DFT results

Sn substituting for P (site 2 of 5) in Ga4Al4P5As3 (Cm) (1 in 10) was studied in MACE-MPA-0 (machine-learned potential), where its substitution energy equals 1.78 eV.